DFT results

| crystal | space group | system | method | net spin magnetization summed over all Ga sites [electrons] | net spin magnetization summed over all In sites [electrons] | net spin magnetization summed over all N sites [electrons] |
|---|---|---|---|---|---|---|
| wurtzite GaN | P63mc, #186 | complex formed by an In-for-Ga substitution and a N vacancy (InGa–VN), Q = 0, S = 1/2, point group ~Cs | r2SCAN on HSE06 geometries | 0.56 | 0.07 | 0.37 |